Computed values

AgPS₃ (No. 12), (22-1) surface plane by r2SCAN+rVV10 (remark: perhaps lowered by a distortion) => E_surf 0.28 J m⁻²
hexagonal GeSb₄Te₇ (No. 164), (10-12) surface plane by r2SCAN+rVV10 => E_surf 0.42 J m⁻²
auricupride (Cu₃Au), (110) surface plane by r2SCAN => E_surf 1.54 J m⁻²
Bi5Ru2O12 (C2/m), (001) surface by r2SCAN (remark: may be polar) => E_surf 0.42 J m⁻²